DFT results

With PET-OMat-S (machine-learned potential), we obtain for Al1 Au1 Cu1 In1 Te4 (I-4) a Hill shear modulus of 17.37 GPa, a VRH-averaged elastic modulus E of 46.17 GPa, a frequency of the highest optical mode at Γ in the computed cell of 297.2 cm^-1, a mixing energy relative to Cu2InAlTe4 and Au2InAlTe4 in the I-42m structure of -1.002 meV atom⁻¹, a Poisson's ratio (Voigt–Reuss–Hill average) of 0.329 and a polycrystalline longitudinal elastic wave velocity v_l of 3.343 km s⁻¹.

With MACE-MPA-0 (machine-learned potential), we obtain for ordered Hf1.5Ti0.5Pt3Ni3 (Fmm2) a Hill shear modulus of 105.8 GPa, a VRH-averaged elastic modulus E of 273.0 GPa, a frequency of the highest optical mode at Γ in the computed cell of 223.9 cm^-1, a mixing energy relative to Ti2Pt3Ni3 and Hf2Pt3Ni3 in the Pmmm structure of 6.687 meV atom⁻¹, a Poisson's ratio (Voigt–Reuss–Hill average) of 0.290 and a polycrystalline longitudinal elastic wave velocity v_l of 4.866 km s⁻¹.

Calculations on P1 Ru1 Sr1 Zn1 (P4/nmm) with PET-OMat-S (machine-learned potential) yield a Hill shear modulus of 15.01 GPa, a VRH-averaged elastic modulus E of 40.79 GPa, a C11 of 117.6 GPa, a C12 of 42.46 GPa, a C13 of 22.19 GPa and a C33 of 58.78 GPa.

Calculations on ordered CoGa0.8Al0.2 (P4/mmm) with PET-OMat-S (machine-learned potential) yield a Hill shear modulus of 66.21 GPa, a VRH-averaged elastic modulus E of 176.0 GPa, a C11 of 212.1 GPa, a C12 of 152.1 GPa, a C13 of 150.3 GPa and a C33 of 215.9 GPa.

Calculations on Al1 Ru4 Ti3 (Pmmm) with MACE-MPA-0 (machine-learned potential) yield a Hill shear modulus of 120.7 GPa, a VRH-averaged elastic modulus E of 308.4 GPa, a Poisson's ratio (Voigt–Reuss–Hill average) of 0.278, a polycrystalline longitudinal elastic wave velocity v_l of 6.865 km s⁻¹, a transverse wave speed c_T in a polycrystalline solid of 3.806 km s⁻¹ and a Debye temperature (elastic) of 519.7 K.

With PBEsol, we obtain for Al3 Au3 S1 Se5 (Cm) a Hill shear modulus of 21.71 GPa, a VRH-averaged elastic modulus E of 59.01 GPa, a frequency of the highest optical mode at Γ in the computed cell of 411.1 cm^-1, a mixing energy relative to AuAlS2 and AuAlSe2 in the R-3m structure of 6.501 meV atom⁻¹, a Poisson's ratio (Voigt–Reuss–Hill average) of 0.359 and a polycrystalline longitudinal elastic wave velocity v_l of 3.771 km s⁻¹.

Calculations on Ag1 O3 P1 S1 Zn1 (P1) with PBEsol yield a Hill shear modulus of 17.61 GPa, a VRH-averaged elastic modulus E of 47.89 GPa, a frequency of the highest optical mode at Γ in the computed cell of 1029 cm^-1, a mixing energy relative to AgZnPO4 and AgZnPS4 in the I-4 structure of -17.03 meV atom⁻¹, a Poisson's ratio (Voigt–Reuss–Hill average) of 0.360 and a polycrystalline longitudinal elastic wave velocity v_l of 4.325 km s⁻¹.

With HSE06, we obtain for CuZnGaS3 (Cm) a Hill shear modulus of 35.35 GPa, a VRH-averaged elastic modulus E of 91.81 GPa, a Poisson's ratio (Voigt–Reuss–Hill average) of 0.299, a polycrystalline longitudinal elastic wave velocity v_l of 5.402 km s⁻¹, a transverse wave speed c_T in a polycrystalline solid of 2.894 km s⁻¹ and a Debye temperature (elastic) of 358.5 K.

With PET-OMat-S (machine-learned potential), we obtain for Mg6 N1 Si2 (Fm-3m) a Hill shear modulus of 37.85 GPa, a VRH-averaged elastic modulus E of 93.92 GPa, a C11 of 106.3 GPa, a C12 of 37.36 GPa, a C44 of 40.28 GPa and a Poisson's ratio (Voigt–Reuss–Hill average) of 0.241.

Calculations on Y3 Zn1 (Cmmm) with PET-MAD-S 1.6 (machine-learned potential) yield a Hill shear modulus of 27.76 GPa, a VRH-averaged elastic modulus E of 69.33 GPa, a Poisson's ratio (Voigt–Reuss–Hill average) of 0.249, a polycrystalline longitudinal elastic wave velocity v_l of 4.112 km s⁻¹, a transverse wave speed c_T in a polycrystalline solid of 2.378 km s⁻¹ and a Debye temperature (elastic) of 258.6 K.

With EAM (force field), we obtain for Co5 Ni6 Pd1 (Cmmm) a Hill shear modulus of 67.14 GPa, a VRH-averaged elastic modulus E of 178.5 GPa, a Poisson's ratio (Voigt–Reuss–Hill average) of 0.330, a polycrystalline longitudinal elastic wave velocity v_l of 5.371 km s⁻¹, a transverse wave speed c_T in a polycrystalline solid of 2.708 km s⁻¹ and a Debye temperature (elastic) of 401.8 K.

Calculations on Sr3Pd2Sn3 (C2/m) with PET-MAD-S 1.6 (machine-learned potential) yield a Hill shear modulus of 19.66 GPa, a VRH-averaged elastic modulus E of 50.85 GPa, a Poisson's ratio (Voigt–Reuss–Hill average) of 0.294, a polycrystalline longitudinal elastic wave velocity v_l of 3.317 km s⁻¹, a transverse wave speed c_T in a polycrystalline solid of 1.793 km s⁻¹ and a Debye temperature (elastic) of 195.7 K.

With PET-OMat-S (machine-learned potential), we obtain for Sr8MgIn2 (Immm) a Hill shear modulus of 8.53 GPa, a VRH-averaged elastic modulus E of 21.64 GPa, a Poisson's ratio (Voigt–Reuss–Hill average) of 0.268, a polycrystalline longitudinal elastic wave velocity v_l of 2.810 km s⁻¹, a transverse wave speed c_T in a polycrystalline solid of 1.582 km s⁻¹ and a Debye temperature (elastic) of 150.4 K.

With HSE06, we obtain for La2 Lu1 O4 Te2 Y1 (Amm2) a Hill shear modulus of 29.09 GPa, a VRH-averaged elastic modulus E of 77.70 GPa, a mixing energy relative to LaYO2Te and LaLuO2Te in the I4mm structure of -0.103 meV atom⁻¹, a Poisson's ratio (Voigt–Reuss–Hill average) of 0.336, a polycrystalline longitudinal elastic wave velocity v_l of 4.100 km s⁻¹ and a transverse wave speed c_T in a polycrystalline solid of 2.040 km s⁻¹.

With PET-MAD-S 1.6 (machine-learned potential), we obtain for As1 Ba1 Cd1 Mg1 P1 (Cmc21) a Hill shear modulus of 16.09 GPa, a VRH-averaged elastic modulus E of 43.58 GPa, a frequency of the highest optical mode at Γ in the computed cell of 276.2 cm^-1, a Poisson's ratio (Voigt–Reuss–Hill average) of 0.354, a polycrystalline longitudinal elastic wave velocity v_l of 3.779 km s⁻¹ and a transverse wave speed c_T in a polycrystalline solid of 1.795 km s⁻¹.

With SevenNet-0 (machine-learned potential), we obtain for Ba2Pd6GeAs (R-3m) a Hill shear modulus of 25.98 GPa, a VRH-averaged elastic modulus E of 70.62 GPa, a C11 of 119.5 GPa, a C12 of 60.35 GPa, a C13 of 69.98 GPa and a C33 of 111.4 GPa.

With PET-OMAD-S (machine-learned potential), we obtain for Nb5C2 (C2/c) a Hill shear modulus of 47.20 GPa, a VRH-averaged elastic modulus E of 131.0 GPa, a Poisson's ratio (Voigt–Reuss–Hill average) of 0.388, a polycrystalline longitudinal elastic wave velocity v_l of 5.686 km s⁻¹, a transverse wave speed c_T in a polycrystalline solid of 2.432 km s⁻¹ and a Debye temperature (elastic) of 335.4 K.

Calculations on Ru2PtNiAl4 (R-3m) with PET-OMat-S (machine-learned potential) yield a Hill shear modulus of 87.22 GPa, a VRH-averaged elastic modulus E of 226.4 GPa, a C11 of 318.5 GPa, a C12 of 126.5 GPa, a C13 of 113.8 GPa and a C33 of 332.7 GPa.

Calculations on Au1 Ge1 Zr4 (P4/mcc) with PET-OMat-S (machine-learned potential) yield a Hill shear modulus of 34.18 GPa, a VRH-averaged elastic modulus E of 93.01 GPa, a C11 of 154.8 GPa, a C12 of 96.45 GPa, a C13 of 85.72 GPa and a C33 of 155.2 GPa.

Calculations on WMo2Cr (P4mm) with PET-OMat-S (machine-learned potential) yield a Hill shear modulus of 112.0 GPa, a VRH-averaged elastic modulus E of 292.6 GPa, a C11 of 439.2 GPa, a C12 of 153.8 GPa, a C13 of 159.8 GPa and a C33 of 445.4 GPa.

Calculations on Ti4Au4Al3Tl (P-43m) with PET-OMat-S+D3(BJ) (machine-learned potential) yield a Hill shear modulus of 53.02 GPa, a VRH-averaged elastic modulus E of 138.9 GPa, a frequency of the highest optical mode at Γ in the computed cell of 329.6 cm^-1, a mixing energy relative to TiAuAl and TiAuTl in the F-43m structure of -0.347 meV atom⁻¹, a Poisson's ratio (Voigt–Reuss–Hill average) of 0.310 and a polycrystalline longitudinal elastic wave velocity v_l of 4.563 km s⁻¹.

With SevenNet-0 (machine-learned potential), we obtain for Ca1 Ir1 Mn1 O4 (P2/m) a Hill shear modulus of 35.11 GPa, a VRH-averaged elastic modulus E of 92.57 GPa, a frequency of the highest optical mode at Γ in the computed cell of 474.9 cm^-1, a Poisson's ratio (Voigt–Reuss–Hill average) of 0.318, a polycrystalline longitudinal elastic wave velocity v_l of 4.655 km s⁻¹ and a transverse wave speed c_T in a polycrystalline solid of 2.403 km s⁻¹.

Calculations on Ge3 Nb2 Si3 Ti1 (C2) with PET-OMat-S (machine-learned potential) yield a Hill shear modulus of 102.1 GPa, a VRH-averaged elastic modulus E of 248.5 GPa, a frequency of the highest optical mode at Γ in the computed cell of 339.6 cm^-1, a mixing energy relative to TiNb2Ge6 and TiNb2Si6 in the C222 structure of 27.15 meV atom⁻¹, a Poisson's ratio (Voigt–Reuss–Hill average) of 0.217 and a polycrystalline longitudinal elastic wave velocity v_l of 6.648 km s⁻¹.

With SevenNet-0 (machine-learned potential), we obtain for Al2 Ni1 Rh1 (P4/mmm) a Hill shear modulus of 29.40 GPa, a VRH-averaged elastic modulus E of 83.28 GPa, a C11 of 224.0 GPa, a C12 of 113.3 GPa, a C13 of 158.6 GPa and a C33 of 180.3 GPa.